Calculated properties

We ran DFT (r2SCAN) on the (105) surface of Cu₂MgSiSe₄ (I4̄2m) (Cu-terminated, with Se and Mg beneath, from the bulk band edges) and found that its electron affinity χ is 3.80 eV.